| crystal | system | method | remark | result |
|---|---|---|---|---|
| gaseous SiCl2(OSiMe3) | name: dichloro(trimethylsiloxo)silicon | ωB97M-V//ωB97X-D3(BJ) | - | cation relaxation energy (E_relaxed − E_neutral geometry) -1.67 eV; change in anion energy upon geometry optimization from the neutral structure -1.15 eV |
| gaseous Mo(NtBu)2F2 | name: bis(tert-butylimido)difluoromolybdenum | ωB97M-V//ωB97X-D3(BJ) | - | cation relaxation energy (E_relaxed − E_neutral geometry) -0.67 eV; change in anion energy upon geometry optimization from the neutral structure -0.99 eV |
| gaseous CaF | name: calcium monofluoride | ωB97M-V//ωB97X-D3(BJ) | - | cation relaxation energy (E_relaxed − E_neutral geometry) -0.06 eV; change in anion energy upon geometry optimization from the neutral structure -0.03 eV |
| gaseous TaF2Cl3 | name: trichlorodifluorotantalum | ωB97M-V//ωB97X-D3(BJ) | - | cation relaxation energy (E_relaxed − E_neutral geometry) -1.74 eV; change in anion energy upon geometry optimization from the neutral structure -1.00 eV |
| gaseous Me2CO | name: acetone | ωB97M-V//ωB97X-D3(BJ) | - | cation relaxation energy (E_relaxed − E_neutral geometry) -0.08 eV |
| gaseous Ru(acac)(cod) | name: (acetylacetonato)(1,5-cyclooctadiene)ruthenium | ωB97M-V//ωB97X-D3(BJ) | - | cation relaxation energy (E_relaxed − E_neutral geometry) -0.32 eV; change in anion energy upon geometry optimization from the neutral structure -0.06 eV |
| gaseous FeBr2(CO)2 | name: dibromodicarbonyliron | ωB97M-V//ωB97X-D3(BJ) | a ground state's spin is unsure | cation relaxation energy (E_relaxed − E_neutral geometry) -0.25 eV |
| gaseous Li(Me-amd) | name: (N,N'-dimethylacetamidinato)lithium | ωB97M-V//ωB97X-D3(BJ) | - | cation relaxation energy (E_relaxed − E_neutral geometry) -0.22 eV |